{"compound": "Ba6Bi4O", "space_group": "P4/mnc", "method": "r2SCAN+rVV10", "enthalpy of formation [eV/atom]": -1.40}
{"compound": "Ac1 Li2 Pt3", "space_group": "P6/mmm, No. 191", "system": "neutral Pt vacancy", "method": "r2SCAN with the RPA's correction", "V_Pt formation energy (RPA-corrected) [eV]": 2.43}
{"compound": "Lu15 O56 Pb1 Ti16", "space_group": "Cm, No. 8", "method": "r2SCAN", "volumetric mass density [g/cm^3]": 7.33, "decomposition energy ΔE_d (compound minus competing phases) [meV per atom]": 23, "crystal binding energy relative to isolated atoms [eV/atom]": 6.94}
{"compound": "O1 Ta1", "space_group": "Pm3̄m, No. 221", "system": "compare: mixture", "method": "BEEF-vdW", "BEEF-vdW formation energy [eV/atom]": -1.911, "formation energy uncertainty from the BEEF-vdW ensemble [eV/atom]": 0.235, "ensemble uncertainty of the reaction energy for formation from the competing phases [meV per atom]": 38, "fraction of the ensemble in which it is lower in energy than the mixture of competing phases [%]": 24}